Computed values

| Formula | Space group | Case | Method | Result |
|---|---|---|---|---|
| Cu₂HfO₄Zn | P-3m1, no. 164 | - | MACE-MPA-0 (machine-learned potential) | shear modulus (Hill average) 17.55 GPa; Young's modulus (Hill average) 50.57 GPa; elastic constant C11 183.0 GPa; elastic constant C12 90.43 GPa; elastic constant C13 120.9 GPa; elastic constant C33 299.8 GPa |
| MgZnO2 | P3m1 | +2% biaxial strain in the (0001) plane | WC | energy relative to the unstrained cell 3.604 meV/atom; mean in-plane stress, positive in tension 1.100 GPa |